Q: What does optB88-vdW//rev-vdW-DF2 give for adsorbed SiHCl3 on CoSi(100) (mixed Co/Si termination, Cl precoverage 8.5 nm⁻²) (surface cell area 1.17 nm²) (remark: the same calculation in rev-vdW-DF2 missed its lab check on clean surfaces; the surface itself rearranges)?
A: The E_ads (negative if bound) is -0.48 eV.

Q: What does RPBE-D3//r2SCAN+rVV10 give for pyridine adsorbed on amorphous Ta2O5 with 4.7 OH per nm² (molecularly adsorbed at 0.79 per nm²) (remark: not checked against measurements; distant slab atoms move, so it may depend on the cell's size; one small patch, and a learned potential made the glass; the surface is metastable, as it has a lower form)?
A: The adsorption energy E_ads (negative = exothermic) is -1.36 eV.

Q: What does r2SCAN+rVV10 give for Zr(NMe2)4 adsorbed on a free monolayer of WS2 (molecularly adsorbed at 0.72 per nm²) (remark: not checked against measurements)?
A: The adsorption energy E_ads (negative = exothermic) is -0.80 eV.

Task: estimate the r2SCAN+rVV10//rev-vdW-DF2 result for SiH3Cl adsorbed on Si-terminated NbSi2(10-12) precovered with 6.5 Br per nm² (1.53 nm² cell) (remark: the same calculation in rev-vdW-DF2 missed its lab check on clean surfaces; the surface itself rearranges).
Answer: E_ads (negative if bound) -0.31 eV